| Crystal | Space group | System | measured | Functional | Remark | Surface energy [J/m²] |
|---|---|---|---|---|---|---|
| face-centered cubic Co(111) | - | 8.1 Å film | Co (Fm-3m): mean surface energy = 2.282 J/m² (high temperature, near melting point) | DFT (PBE) | - | 2.07 |
| L10 NiPd | P4/mmm | (110) surface, 7.5 Å film | - | DFT (PBEsol) | - | 2.10 |
| rock-salt TiN | Fm-3m | (001) surface, 8.4 Å film | - | r2SCAN meta-GGA | doubtful: it includes the strain energy of another functional's geometry | 1.49 |
| ordered Sc0.5In0.5N(110) | P4/mmm | 6.8 Å film | - | DFT (PBE) | doubtful: it includes the strain energy of another functional's geometry | 0.83 |